{"compound": "AlO(NO3)", "space_group": "P21", "system": "(001) surface", "method": "DFT (r2SCAN)", "remark": "may be polar", "surface energy [J/m2]": 0.37}
{"compound": "Mn1 Sb3 Ti5 (21-30) surface", "space_group": "#193", "method": "DFT (r2SCAN)", "surface energy [J/m2]": 1.26}
{"compound": "Cs3 I1 S1 (011) surface", "space_group": "#63", "method": "DFT (r2SCAN)", "surface energy [J/m2]": 0.15}
{"compound": "Tm2Ge2O7", "space_group": "Fd-3m", "system": "(110) surface", "method": "DFT (r2SCAN)", "surface energy [J/m2]": 1.45}